{"compound": "NaI", "space_group": "Fm-3m, #225", "system": "(001)-oriented surface, 12.8 Å thick film", "method": "PBE", "IP [eV]": 6.02, "lab value": "NaI (Fm-3m): ionisation energy = 7.3 eV (photoemission threshold)"}
{"compound": "MoSeTe", "space_group": "P6_3mc, #186", "method": "PBE", "directionally averaged hole effective mass (harmonic mean) [m₀]": 1.181}
{"compound": "SnPbSeTe", "space_group": "P4/nmm", "system": "neutral Sn vacancy, 32-atom cell", "method": "rev-vdW-DF2", "avg. 1NN radial relaxation around the defect (+ outward, − inward) [angstrom]": -0.026, "max. displacement of host atoms [angstrom]": 0.124}
{"compound": "Cs2Te3", "space_group": "Cmc2_1, #36", "method": "PBE", "formation energy per atom [eV atom⁻¹]": -0.76}
{"compound": "willemite-II Si3N4", "system": "neutral point defect Li_i, 28-site supercell", "method": "r²SCAN+rVV10", "remark": "doubtful", "net spin magnetic moment per cell [μB]": 0.034, "max. atomic spin moment m_s [μB]": 0.002}
{"compound": "CsRbSiBrI5", "space_group": "Imm2, #44", "system": "(010)-oriented surface, 7.9 Å thick film", "method": "MS2", "electron affinity (EA) [eV]": 4.72}
{"compound": "PtNiGeSi", "space_group": "P2_1/m, #11", "system": "(010)-oriented surface, 5.3 Å thick film", "method": "PBEsol", "remark": "doubtful: the cell's symmetry or starting geometry may have kept it from a lower structure", "DOS within ~0.2 eV of E_F [states/eV per atom]": 0.569}
{"compound": "TiOCl", "space_group": "Pmmn", "system": "sheet, 1 layer", "method": "LDA", "DOS within ~0.2 eV of E_F [states/eV per atom]": 0.510}
{"compound": "VMn", "space_group": "Pm-3m, #221", "method": "PBE", "DOS within ~0.2 eV of E_F [states/eV per atom]": 0.340, "Fermi-surface average of v_F [10⁵ m/s]": 5.290}
{"compound": "GeSi2O6", "space_group": "C2, #5", "system": "point defect In_Ge, substitution level 1/4", "method": "PBE", "net spin magnetic moment per cell [μB]": 1, "max. atomic spin moment m_s [μB]": 0.125}
{"compound": "rhombohedral GeTe", "system": "(11-20)-oriented surface, 12.7 Å thick film", "method": "LDA", "IP [eV]": 4.88}
{"compound": "Au3Al2GaTe6", "space_group": "Cm", "method": "PBE", "computed energy band gap [eV]": 0.00}
{"compound": "Mg4SnPbP4", "space_group": "I-42m, #121", "method": "MACE-MPA-0 (machine-learned potential)", "highest zone-center phonon frequency of the computed cell [cm^-1]": 261.2}
{"compound": "RbPb2I5", "space_group": "I4/mcm, #140", "system": "point defect Se_I (4-fold site), with 5% selenium", "method": "LDA", "net spin magnetic moment per cell [μB]": 0.982, "max. atomic spin moment m_s [μB]": 0.693}
{"compound": "Mo3S4SeTe", "space_group": "Cm, #8", "system": "ultrathin sheet, thickness 1 layer", "method": "r²SCAN+D3(BJ)", "remark": "doubtful", "IP [eV]": 5.50}
{"compound": "InGa3N4", "space_group": "Cm", "system": "(010) surface, 4.9 Å film", "method": "PET-OMAD-S+D3(BJ) (machine-learned potential)", "surface energy per unit area [J/m2]": 2.04}
{"compound": "NaO2", "system": "(010)-oriented slab, ≈8-Å-thick layer", "method": "r²SCAN", "work function φ [eV]": 5.05}
{"compound": "PtPdTe4", "space_group": "C2/m, #12", "system": "(010)-oriented surface, 4.0 Å thick film", "method": "PBEsol", "remark": "doubtful", "DOS within ~0.2 eV of E_F [states/eV per atom]": 0.578}
{"compound": "VP", "system": "(10-10) film, about 8 Å thick", "method": "WC", "DOS within ~0.2 eV of E_F [states/eV per atom]": 0.914}
{"compound": "YAgTe2", "space_group": "P-42_1m, #113", "system": "(100)-oriented surface, 13.8 Å thick film", "method": "r²SCAN", "electron affinity (EA) [eV]": 4.46}
{"compound": "Ge3Si5C5Sn3", "space_group": "Pm", "method": "r²SCAN", "unit-cell parameter a [angstrom]": 6.210, "cell parameter along the b axis [angstrom]": 3.482, "lattice parameter c [angstrom]": 11.98, "interaxial angle β in the conventional cell [degrees]": 99.93}
{"compound": "ZnO", "system": "(10-10)-oriented slab, ≈14-Å-thick layer", "method": "r²SCAN", "computed E_g^dir [eV]": 1.208}
{"compound": "MgZn3O4", "space_group": "Pm, #6", "system": "neutral point defect O_i, 32-site supercell, all Δμ = 0 relative to the elemental phases", "method": "PBE+D3", "remark": "doubtful: it includes the strain energy of another functional's geometry", "E_f [eV]": 1.49}
{"compound": "PbFCl-type BaFI", "system": "(100)-oriented surface, 6.9 Å thick film", "method": "PBE", "electron affinity (EA) [eV]": 0.94}